the loss of H⁻ from C<sub>2</sub>H<sub>5</sub> on gas-phase electron attachment to leave neutral C<sub>2</sub>H<sub>4</sub> (parent molecule: ethyl radical) was studied in ωB97M-V//ωB97X-D3(BJ) (remark: not checked against measurements), where its thermochemical threshold energy at 0 K equals 0.77 eV.
the gas-phase reaction CH3CH2CH3 → CH3CHCH3 + H was studied in r²SCAN+rVV10//PBE0-D3(BJ) (remark: not checked against measurements), where its reaction enthalpy at 298 K equals 384.7 kJ/mol.
phenol adsorbed on bare RuAl(110) (molecular adsorption, coverage 1.00 nm⁻²) was studied in r²SCAN+rVV10 (remark: this method missed its lab check), where its adsorption energy (negative if bound) equals -1.89 eV.
F in an interstitial position in AlCu in C2/m, No. 12 (lattice parameter β = 125 deg) was studied in LAK + defect scattering theory (remark: not checked against measurements), where its residual resistivity in the dilute limit (averaged over directions) equals 12.3 μΩ cm per at.%.
the formation of the SiFClI⁺/I⁻ ion pair in electron collisions with free SiFClI<sub>2</sub> molecules was studied in r²SCAN-D4//ωB97X-D3(BJ) (remark: not checked against measurements), where its thermochemical threshold energy at 0 K equals 7.91 eV.
RuH(PF<sub>2</sub>)(PF<sub>3</sub>)* dissociation into RuH(PF<sub>2</sub>)* and PF<sub>3</sub>* on Ru(0001) was studied in rev-vdW-DF2 (remark: this method missed its lab check; an earlier saddle may be higher), where its activation barrier from the adsorbed reactant equals 0.41 eV.
the gas-phase reaction Al(N(CH3)2)Cl2 → Al(N(CH3)2)Cl + Cl was studied in ωB97M(2)//PBE0-D3(BJ) (remark: not checked against measurements), where its reaction enthalpy at 298 K equals 493.9 kJ/mol.
a neutral C atom interacting with a neutral Fe atom in vacuum (lowest-energy electronic solution found, head-on encounter, energy as E<sub>CM</sub>) was studied in scalar-relativistic CCSD(T) (remark: not checked against measurements), where its distance of closest approach (at 1 eV) equals 1.206 Å, its distance of closest approach (at 3 eV) equals 1.153 Å, its distance of closest approach (at 10 eV) equals 1.036 Å, its distance of closest approach (at 30 eV) equals 0.881 Å, its distance of closest approach (at 100 eV) equals 0.692 Å and its distance of closest approach (at 300 eV) equals 0.520 Å.
The reaction Ru(dmbd)(CO)3 → C9H9O3Ru* + H* (by C-H scission, on the surface's metal atoms; Ru(dmbd)(CO)3 = tricarbonyl(2,3-dimethylbutadiene)ruthenium) on Mo(110)-(2×1)-O (0.5 ML, threefold hollow sites) (A = 1.12 nm² per cell) was studied in r²SCAN+rVV10, where its Bader charge of the reacting Mo atom at the transition state equals 0.73 e, its Bader charge of the reacting C atom at the transition state equals -0.06 e and its Bader charge of the reacting H atom at the transition state equals -0.21 e.
Within TASK, an As dangling bond (backed by one Al, one Ga and one In) with added Cl near the interface of Al2O3 on As-terminated In0.5Ga0.5As(001) (interface 2: In<sub>0.5</sub>Ga<sub>0.5</sub>As(001)/Al<sub>2</sub>O<sub>3</sub>, lower In<sub>0.5</sub>Ga<sub>0.5</sub>As face, As termination, 0.8 Å into In<sub>0.5</sub>Ga<sub>0.5</sub>As) (remark: one site in one model; one charge is only metastable; a lower structure may be missing; the passivant doesn't stay bonded at the defect; the defect moves or rebonds away from this site; a nearby site is lower; a lower state of another sort isn't counted; the same calculation in HSE06 missed its lab check) is found to have a transition level above valence band of In0.5Ga0.5As (0/-1) of -0.82 eV.
gaseous Pt(CO)2(SMe2) (name: dicarbonyl(dimethyl sulfide)platinum) was studied in ωB97M-V without VV10//ωB97X-D3(BJ) (remark: not checked against measurements), where its mean static electronic polarizability equals 17.4 Å³.
The etch step (*Si)2(*SiCl)Si• + CHF3(g) → (*Si)2(*SiCl)SiF + CHF2(g) (the dangling bond taking F from CHF3) on (100) silicon with a 2×1 dimer reconstruction and every dimer atom singly Cl-terminated (simulation cell of 1.18 nm²) was studied in RPBE//r²SCAN+rVV10 (remark: not checked against measurements), where its adsorption energy before reaction (negative if bound) equals 0.10 eV, its reaction energy (from the separated reactants to the separated products) equals -0.24 eV, its reaction energy (from the separated reactants to the adsorbed products, before desorption) equals -0.13 eV and its desorption energy of the gaseous product equals -0.10 eV.